When N substituting for O (6-fold site) in rhombohedral TaLi<sub>7</sub>O<sub>6</sub> (R3) (16.7% N doping) is calculated with DFT (PBE), the total spin magnetic moment of the cell is 1 Bohr magnetons and the maximum site-projected spin moment is 0.261 Bohr magnetons.